{"compound": "Sr3AsP", "space_group": "P3m1", "method": "vdW-DF2", "remark": "doubtful: it includes the strain energy of another functional's geometry", "energy of mixing from Sr3P2 and Sr3As2 in the P-3m1 structure [meV/atom]": 1.842}